Calculated properties

With DD-PBE0 on HSE06 geometries, we obtain for the Ca_Ga–As_N pair in wurtzite gallium nitride (charge +2, spin 1/2, about C1 symmetry, nucleus: Ga with 3 N at 1.91 to 1.93 Å and 1 As at 2.36 Å, 2.36 Å from the atom with the most spin) a ⁶⁹Ga quadrupole coupling constant of 25.5 MHz and a net spin within the atom's Voronoi cell of 0.031 electrons.